{"formula": "Au2CuIn", "sg": "P-6m2", "xc": "GGA-PBE", "remark": "doubtful", "Fermi-surface average of vF [10⁵ m/s]": 9.034}
{"formula": "L12 YAl3", "sg": "Pm-3m", "xc": "r²SCAN", "Fermi-surface average of vF [10⁵ m/s]": 8.705, "polycrystalline shear modulus in the Voigt-Reuss-Hill approximation [GPa]": 68.78, "Young's modulus (Voigt–Reuss–Hill average) [GPa]": 160.9, "elastic stiffness coefficient c11 [GPa]": 170.7, "elastic stiffness coefficient c12 [GPa]": 36.43, "elastic stiffness coefficient c44 [GPa]": 69.90}
{"formula": "Ag3Sb", "sg": "P-3m1", "xc": "optB86b-vdW", "remark": "doubtful", "Fermi-surface average of vF [10⁵ m/s]": 11.16}
{"formula": "epsilon-TiH2", "case": "at a pressure of 9 GPa", "xc": "GGA-PBEsol", "remark": "doubtful", "Fermi-surface average of vF [10⁵ m/s]": 2.812}
{"formula": "α′-Ag3In", "sg": "Pm-3m", "xc": "LAK", "Fermi-surface average of vF [10⁵ m/s]": 12.23}
{"formula": "NbC", "sg": "P63/mmc", "xc": "r²SCAN", "remark": "doubtful", "Fermi-surface average of vF [10⁵ m/s]": 4.502}
{"formula": "hcp Cd", "case": "under biaxial strain of +1.5% in the (10-10) plane", "xc": "r²SCAN", "Fermi-surface average of vF [10⁵ m/s]": 13.28, "free-carrier plasma energy averaged over all directions [eV]": 7.801, "mean ρ0 × λ over crystal directions [10⁻¹⁶ Ω m²]": 12.69, "average in-plane normal stress (+ tensile, − compressive) [GPa]": 1.416}
{"formula": "cubic ReO3", "case": "at a pressure of 5 GPa", "xc": "GGA-PBE", "Fermi-surface average of vF [10⁵ m/s]": 8.857}
{"formula": "β-PdCu", "xc": "GGA-PBE", "Fermi-surface average of vF [10⁵ m/s]": 3.726, "free-carrier plasma energy averaged over all directions [eV]": 5.759, "mean ρ0 × λ over crystal directions [10⁻¹⁶ Ω m²]": 9.456}
{"formula": "LaIn3", "sg": "Pm-3m", "case": "+4.5% uniaxial strain along [110]", "xc": "revPBE", "remark": "doubtful", "Fermi-surface average of vF [10⁵ m/s]": 5.681}
{"formula": "TaNbP2", "sg": "P4/mmm", "xc": "r²SCAN+SOC", "remark": "doubtful", "Fermi-surface average of vF [10⁵ m/s]": 6.489}
{"formula": "RuIr", "sg": "P-6m2", "case": "lattice fixed to that of LiIr", "xc": "vdW-DF-cx", "remark": "doubtful", "Fermi-surface average of vF [10⁵ m/s]": 5.786}
{"formula": "CdAg", "sg": "Pm-3m", "xc": "WC", "remark": "doubtful", "Fermi-surface average of vF [10⁵ m/s]": 14.61}
{"formula": "B2 CoAl", "sg": "Pm-3m", "case": "-2% uniaxial strain along [001]", "xc": "optB88-vdW", "remark": "doubtful", "Fermi-surface average of vF [10⁵ m/s]": 2.821}
{"formula": "hcp Mg", "xc": "r²SCAN", "Fermi-surface average of vF [10⁵ m/s]": 10.45, "free-carrier plasma energy averaged over all directions [eV]": 7.349, "Drude plasma frequency for light polarized in the basal plane [eV]": 7.124, "Drude plasma energy ħω_p along the c axis [eV]": 7.780, "mean ρ0 × λ over crystal directions [10⁻¹⁶ Ω m²]": 10.49, "bulk resistivity × MFP, basal plane [10⁻¹⁶ Ω m²]": 10.93}
{"formula": "Hf2CO", "sg": "R3m", "xc": "r²SCAN+D3(BJ)-ATM", "remark": "doubtful", "Fermi-surface average of vF [10⁵ m/s]": 3.395}
{"formula": "TaAgCo2", "sg": "P4/mmm", "xc": "DFT-LDA", "Fermi-surface average of vF [10⁵ m/s]": 4.282}
{"formula": "HfTiN2", "sg": "P-6m2", "xc": "GGA-PBEsol", "remark": "doubtful", "Fermi-surface average of vF [10⁵ m/s]": 4.209}
{"formula": "hexagonal close-packed Zn", "case": "under biaxial strain of +2.4% in the (0001) plane, other dimensions fixed", "xc": "GGA-PBE", "Fermi-surface average of vF [10⁵ m/s]": 13.31, "free-carrier plasma energy averaged over all directions [eV]": 8.935, "Drude plasma frequency for light polarized in the basal plane [eV]": 7.807, "Drude plasma energy ħω_p along the c axis [eV]": 10.84, "mean ρ0 × λ over crystal directions [10⁻¹⁶ Ω m²]": 9.516, "bulk resistivity × MFP, basal plane [10⁻¹⁶ Ω m²]": 11.57, "measured": "unstrained Zn (P63/mmc): plasma energy = 10 eV, plasma energy = 10.01 eV"}
{"formula": "α-Ta2C", "sg": "P-3m1", "xc": "GGA-PBEsol", "remark": "doubtful", "Fermi-surface average of vF [10⁵ m/s]": 4.029, "free-carrier plasma energy averaged over all directions [eV]": 3.424, "Drude plasma frequency for light polarized in the basal plane [eV]": 3.312, "Drude plasma energy ħω_p along the c axis [eV]": 3.638}
{"formula": "NiSe", "sg": "P6_3/mmc", "case": "lattice fixed to that of NiS", "xc": "PW91", "remark": "doubtful", "Fermi-surface average of vF [10⁵ m/s]": 4.664}
{"formula": "α-Zr", "xc": "PW91", "remark": "doubtful", "Fermi-surface average of vF [10⁵ m/s]": 2.902}
{"formula": "CsCl-type IrAl", "xc": "GGA-PBEsol", "Fermi-surface average of vF [10⁵ m/s]": 4.601, "free-carrier plasma energy averaged over all directions [eV]": 4.352, "mean ρ0 × λ over crystal directions [10⁻¹⁶ Ω m²]": 23.29}
{"formula": "beta1-Ni3Si", "case": "uniaxial strain ε = -1.6% along [111]", "xc": "GGA-PBE", "Fermi-surface average of vF [10⁵ m/s]": 1.630, "energy relative to the unstrained structure [meV per atom]": 2.900, "uniaxial stress σ (positive in tension) [GPa]": -5.402}